Calculated properties

crystal; symmetry; system; functional; remark; m_e* [m0]
Rb2MgClBr3; Immm; -; r²SCAN+D3(BJ); -; 0.37
CsRb4Br5; I4/mmm; -; DFT-PBEsol; -; 0.37
MgGe2O5; Pbam, No. 55; -; DFT-r2SCAN; -; 0.33
Na2PbGeCl6; R3; -; vdW-DF3-opt2; doubtful; 0.92
BiSbSe3; Cm, No. 8; -; r²SCAN+D3(BJ); -; 0.16
Al5P2As3; Imm2, No. 44; -; WC; doubtful; 0.31
Li3Lu3SeS5; Cm; -; DFT-PBEsol; doubtful; 0.40
HfZrN2O; I4mm, No. 107; -; r²SCAN+SOC; doubtful; 0.36
TiSnPtS6; Cm; sheet, 2 layers; DFT (LDA); doubtful; 2.25
lead strontium oxide Pb3SrO4; Cmmm, No. 65; -; TASK; doubtful; 0.21
K4InBr2Cl3; C2/m, No. 12; -; DFT-r2SCAN; doubtful; 0.67
CuBSTe; I212121, No. 24; -; r²SCAN+D3(BJ); -; 0.39
magnesium cadmium zinc telluride MgCd2ZnTe4; Cm, No. 8; -; DFT-PBEsol; -; 0.09
InAl4As4Sb; R3m, No. 160; -; SG4; -; 0.07
cesium lithium molybdate; P63, No. 173; -; DFT-HSE06; -; 5.90
In7GaSe5S3; Pm, No. 6; 2D form, 2 layers; r²SCAN+rVV10; -; 0.19
K3RbAuBr2Cl; Pm, No. 6; -; DFT-r2SCAN; -; 0.69
cesium potassium rubidium sulfide Cs3K2RbS6; Imm2, No. 44; -; DFT-r2SCAN; -; 0.71
ScInN2; P3m1; -; DFT-r2SCAN; -; 0.22
tin platinum sulfide Sn2PtS6; C2/m, No. 12; -; r²SCAN+D3(BJ); -; 0.46
BiSb2GaSe6; Cm, No. 8; -; rVV10; -; 0.28
cesium potassium arsenide CsKAs3; Fmmm, No. 69; -; r²SCAN+D4; -; 0.51
Hf3SnS8; P2/m; -; HLE16; -; 0.58
In4Sb4SeS3; Cm; -; HSE06+D3; -; 0.36